Task: estimate the PET-MAD-S 1.6 (machine-learned potential) result for $\mathrm{Va_{Zn}}^{0}$ (site 2 of 3) in PtZn$_{3}$ in C2/m (Pt-rich case, periodic cell with 32 atoms).
Answer: defect formation enthalpy ΔH$_{f}$ 0.19 eV

Q: What does SevenNet-l3i5 (machine-learned potential) give for a neutral Sc vacancy (next to 2 Co and 6 Ru) in Sc6Ru5Co in Immm (24-atom cell, from the pure elements)?
A: The defect formation enthalpy ΔH$_{f}$ is 3.25 eV.

Q: What does r²SCAN give for $\mathrm{Pt_{W}}^{0}$ in WPt$_{5}$ in R32 (Pt-rich case, periodic cell with 24 atoms)?
A: The defect formation enthalpy ΔH$_{f}$ is -0.15 eV.

Q: What does optB88-vdW give for $\mathrm{Va_{Sb}}^{0}$ (site 2 of 2) in Ga$_{7}$As$_{5}$Sb$_{2}$ in P1 (28-atom cell, chemical potentials of the pure elements) (remark: doubtful: it includes the strain energy of another functional's geometry)?
A: The defect formation enthalpy ΔH$_{f}$ is 1.80 eV.

Q: What does r2SCAN+D3(BJ)-ATM give for $\mathrm{Va_{Ag}}^{0}$ (10-fold site) in Ag$_{5}$Ge$_{2}$O$_{6}$ in P-31m (39-atom cell, chemical potentials of the pure elements)?
A: The defect formation enthalpy ΔH$_{f}$ is -0.41 eV.

Task: estimate the MS1 result for $\mathrm{Se_{S}}^{0}$ (site 1 of 3) in Pb$_{4}$S$_{3}$Se in P2/m (32-atom cell, chemical potentials of the pure elements) (remark: doubtful: it includes the strain energy of another functional's geometry).
Answer: defect formation enthalpy ΔH$_{f}$ 0.04 eV

Q: What does r²SCAN give for $\mathrm{Va_{Bi}}^{0}$ (next to 1 As and 6 S) in Bi$_{3}$AsS$_{3}$ in P2$_{1}$/m (28-atom cell, chemical potentials of the pure elements)?
A: The defect formation enthalpy ΔH$_{f}$ is 4.13 eV.

Task: estimate the r²SCAN result for $\mathrm{Ga_{Sb}}^{0}$ (next to 1 Ga and 3 In) in In$_{3}$Ga$_{3}$As$_{4}$Sb$_{2}$ in Pm (24-atom cell, chemical potentials of the pure elements) (remark: doubtful).
Answer: defect formation enthalpy ΔH$_{f}$ 1.01 eV

Task: estimate the GGA-PBEsol result for $\mathrm{Tl_{Y}}^{0}$ in NaYTl$_{2}$Cl$_{6}$ in R-3 (40-atom cell, chemical potentials of the pure elements).
Answer: defect formation enthalpy ΔH$_{f}$ 6.57 eV

Task: estimate the SevenNet-0+D3(BJ) (machine-learned potential) result for $\mathrm{Hf_{Sc}}^{0}$ in LuScHfO$_{5}$ in Cmc2$_{1}$ (32-atom cell, chemical potentials of the pure elements).
Answer: defect formation enthalpy ΔH$_{f}$ 0.73 eV

Task: estimate the MACE-MPA-0 (machine-learned potential) result for $\mathrm{Va_{O}}^{0}$ (site 1 of 2) in La$_{4}$Cu$_{3}$S$_{4}$O$_{4}$ in Fmm2 (30-atom cell, chemical potentials of the pure elements).
Answer: defect formation enthalpy ΔH$_{f}$ 3.42 eV

Task: estimate the PET-MAD-S 1.6 (machine-learned potential) result for a neutral Zn vacancy in Y4Au3Zn in P4/mmm (32-atom cell, from the pure elements).
Answer: defect formation enthalpy ΔH$_{f}$ 1.31 eV